Calculated properties

compound, symmetry, case, theory, remark, result
gas-phase Cl-loss channel [CuFCl]⁺ → [CuF]⁺ + Cl, -, -, ωB97M-V//ωB97X-D3(BJ), not checked against measurements; a ground state's spin is unsure, ΔE_diss(0 K) 1.61 eV
pair of neutral Ag and Cd atoms in vacuum, -, lowest-energy spin-unrestricted solution found, scalar-relativistic r²SCAN, -, twice the total spin projection (2S_z) at 0.8 Å 1; twice the total spin projection (2S_z) at 0.9 Å 3; twice the total spin projection (2S_z) at 1 Å 3; twice the total spin projection (2S_z) at 1.1 Å 3; twice the total spin projection (2S_z) at 1.2 Å 3; twice the total spin projection (2S_z) at 1.3 Å 1
(0001) surface of β-Si3N4 with 6.0 OH and 6.0 NH groups per square nanometre, -, "reaction O-H* + Ru(tmm)(CO)3 → O-Ru(CO)3(tmm·H)* (Ru(tmm)(CO)3 = tricarbonyl(trimethylenemethane)ruthenium), lateral cell area: 1.50 nm²", r²SCAN+rVV10, the slab has a lower form, Bader charge of the reacting O atom at the transition state -1.54 e; Bader charge of the reacting H atom at the transition state 0.28 e; Bader charge of the reacting Ru atom at the transition state 0.96 e; Bader charge of the reacting C atom at the transition state -0.24 e
"monoclinic HfO2 (P21/c) alloyed with Si and Sn at 3.12% and 3.12% of the metal sites, respectively", -, "zero external stress, random alloy modelled by one Hf30SiSnO64 SQS", r²SCAN+rVV10, -, lattice parameter β of the monoclinic cell 99.1 deg; volume/cation 34.21 Å^3
wurtzite AlN co-doped with Sr (12.5% of cation sites) and Zr (12.5% of cation sites), -, "zero external stress, random alloy modelled by one Al36Sr6Zr6N48 SQS", r²SCAN+rVV10, the same calculation in HSE06 missed its lab check, calculated electronic band gap (counting any defect levels) 1.48 eV
"Cl-modified H-Si(111) (originally one H on each top Si, 7.8 Cl/nm² in place of H)", -, "recoil ejection of SiCl from the surface, outward momentum normal to the surface imparted to the entire SiCl moiety, attached via 3 Si–Si bonds with its Si lying 2.06 Å beneath the topmost atom, 1.15 nm² simulation cell, 0 K", r²SCAN+rVV10 on r²SCAN geometries, the same calculation in r2SCAN missed its lab check on differences between elements' cohesive energies, neutral SiCl removal energy at frozen geometry 6.44 eV
product complex of the gas-phase silylation Ru(EtCp)2 + SiH4 → Ru(EtCp)(SiH3) + EtCpH, -, singlet; EtCpH: 1-ethylcyclopentadiene, ωB97X-D3(BJ), -, H-C bond distance (bond that forms during the reaction) 1.10 Å; hydrogen-carbon bond order from Mayer analysis for the bond that the reaction forms 0.93
the first intermediate in the aqueous cleavage of the Ga-O bond of Ga(OH)2(H2O)-OGa(OH)2(H2O) (a cluster model of Ga2O3) by HF2⁻ with NH4⁺, -, "3 further explicit waters, etchant at 1 mol/L, its parts already together, a path on which the metal first binds the new group; at this point: with the bond whole and a new group other than water on the metal", ωB97M-V/SMD//B3LYP-D4, -, WBI of the Ga–O bond to the leaving group 0.50; IAO charge on the central Ga atom 1.41 e; leaving O atom charge (IAO) -0.84 e; Wiberg bond order (WBO) of the new gallium–fluorine bond 0.58
the aqueous cleavage of the Si-N bond of Si(NHSiH3)2(NH2)-NH2 (a cluster model of silicon nitride) by HF2⁻, -, "3 further explicit waters, etchant at 1 mol/L, associative path", ωB97M-V/SMD//B3LYP-D4, this method missed its lab check, "electronic energy of the entrance-channel complex relative to the separated-reactant asymptote -48.9 kJ mol⁻¹; ΔE_elec of TS1 (Si-F formation) vs. separated reactants -45.5 kJ mol⁻¹; first-intermediate (adduct) electronic energy relative to the free reactants -110.6 kJ mol⁻¹; INT2 (adduct) electronic energy relative to infinitely separated reactants -110.9 kJ mol⁻¹; ΔE(TS2, Si–N cleavage) relative to separated reactants -76.6 kJ mol⁻¹; electronic energy ΔE of the product complex referenced to the free reactants -128.4 kJ mol⁻¹"
pristine Mo(110), -, "surface Mo atom (bonded to 10 Mo, and to Mo of the adsorbate; level with the adsorbate-free surface's top heavy atom; one of 2 alike) beside reacted MoCl5 (split into ClMo (on Mo) and 4 × Cl (on Mo)), surface coverage 0.89 nm⁻²", r²SCAN on r²SCAN+rVV10 geometries, other products may be lower, Bader effective charge of molybdenum in the ground state 0.00 e; Bader charge of Mo with the core hole (hole charge included) -0.47 e
"bare Cu(111) surface versus a methylated amorphous SiO2 surface used to model SiOCH, with 2.8 Si-CH3 and 1.4 OH per nm²", -, "initial uptake of Si2Cl6 after the inhibitor butanethiol (100 Pa; a layer with a one-molecule gap in each cell wherever it stays), 10 Pa precursor partial pressure", transition-state theory on optB88-vdW//r²SCAN+rVV10 (no better than guessing on published processes), "r2SCAN+rVV10 missed its lab check on sticking probabilities; first steps on ideal surfaces, not a film's selectivity; one patch of a glass that a learned potential made; the limits are for a further step that takes 1 s or no time; the slab may have a lower form; this approach missed its lab check on selectivity", lower bound on the orders of magnitude by which uptake is faster on Cu(111) than on SiOCH at 250 °C -10.6; upper estimate of log10 of the uptake rate on Cu(111) relative to SiOCH at 250 °C -4.1
gaseous Hf(OH), -, name: hydroxohafnium, B2GP-PLYP-D3(BJ)//ωB97X-D3(BJ), not checked against measurements, vertical ionization energy 6.54 eV; first adiabatic ionization energy 6.44 eV
wurtzite AlN with Sr on 12.5% of the cation sites and Sn on 12.5% of the cation sites, -, "stress-free, one quasi-random Al36Sr6Sn6N48 cell", LDA, -, "ε11^S (static, ⊥ c) 10.09; static dielectric constant parallel to c at constant strain, ε∥^S 11.21"
a free-standing (010) film of 2 cation layers cut from monoclinic (P21/c) ZrO2, -, bare, one-shot HSE06 on r²SCAN+rVV10 orbitals and geometries, not checked against measurements; it may have no barrier to the lower form; only metastable; the k-mesh can miss a band edge, "E_vac − E_CBM(bulk) at the surface with the higher vacuum level 3.02 eV; EA (bulk band edge, lower-vacuum-level surface) 2.98 eV"
CH3NC(CH3)O/Rh(111) adsorption system, -, -, r²SCAN+rVV10//rev-vdW-DF2, the same calculation in rev-vdW-DF2 missed its lab check; the slab's lower magnetic state isn't used, formation energy w.r.t. CH4(g) + NH3(g) + H2O(g) + H2(g) 2.35 eV
rutile TiO2 with 1 Si for Ti in 8 formula units, -, "stress-free, space group C2/m", DD-PBE0 on r²SCAN+rVV10 geometries, not checked against measurements, calculated electronic band gap 3.14 eV
CO adsorbed on Ir(111) precovered with 3.9 CH per nm², -, 1.03 nm² cell, rev-vdW-DF2, -, Bader charge on the adsorbate (net) -0.14 e; ΔWF on adsorption 0.16 eV; top harmonic vibrational frequency of the adsorbed species 1987 1/cm
pair of neutral Cl and K atoms in vacuum, -, "lowest electronic state found, classical scattering, repulsive part of the potential, vs. center-of-mass energy", scalar-relativistic r²SCAN, not checked against measurements, momentum-transport cross section for collisions at 100 eV 3.53 Å²; momentum-transport cross section for collisions at 300 eV 2.01 Å²; momentum-transport cross section for collisions at 1000 eV 0.883 Å²; momentum-transport cross section for collisions at 3000 eV 0.381 Å²
InP (F-43m) with a substitutional selenium concentration of 1.2×10²¹ cm⁻³ (6.25% of the phosphorus sublattice), -, "periodically repeated neutral impurity, at the pure host's r2SCAN+rVV10 lattice constants, SOC not included", HSE06 on r²SCAN geometries, not checked against measurements, "rms electron–impurity matrix element times supercell volume at momentum transfer 1.07 Å⁻¹, 0.81 eV from the band edge 47 eV Å³"
one Au atom on free-standing monolayer 1H-MoSe2 with one Mo vacancy, -, -, RPBE on r²SCAN+rVV10 geometries, not checked against measurements; leaving the opening costs more, "permeation barrier across the sheet, referenced to the landing site 0.01 eV"
3C-SiC, F-43m, "Cu interstitial defect (Cu_i), ground-state configuration along the migration path", r2SCAN, not checked against measurements, "relaxation volume (charge state +1, electron reservoir at the VBM) 10.2 Å^3; relaxation volume for q = +1, EF at the CBM 9.8 Å^3"
the gas-phase dissociation InBr2I⁻ → InBr2⁻ + I, -, -, ωB97M-V//ωB97X-D3(BJ), not checked against measurements, ΔE_diss(0 K) 1.66 eV
N(CH3)2 ligand loss from Al(N(CH3)2)Br2* to give AlBr2* and N(CH3)2* on aluminum-terminated γ-TiAl(110), -, -, optB88-vdW//rev-vdW-DF2, this method puts whole depositions too far uphill, "energy change of the surface reaction, each species adsorbed on its own 0.35 eV"
tetragonal rutile SnO2, -, "complex formed by an O-site vacancy and a N-for-O substitution (V_O–N_O), defect charge +2, electron spin 1/2, point symmetry close to C_2v", HSE06, -, integrated spin density summed over all N sites 0.94 electrons; integrated spin density summed over all O sites 0.09 electrons; integrated spin density summed over all Sn sites -0.03 electrons